compound, case, theory, remark, harmonic wavenumber [cm-1], harmonic wavenumber with D in place of H [cm-1]
alpha-cristobalite SiO2 (101) surface carrying 4.9 × 10¹⁴ single silanols/cm², "band of the O-H stretch of weakly hydrogen-bonded OH bonded to Si (the highest in wavenumber of 3 such; one mode per cell) at the reacting site after the step O-H* + HfCp2Cl2 → O-Hf(C5H5)2Cl* + HCl, 1.6 nm² cell", r2SCAN+rVV10, such values missed their lab check in r2SCAN+rVV10; the product may have lower forms, 3800, 2767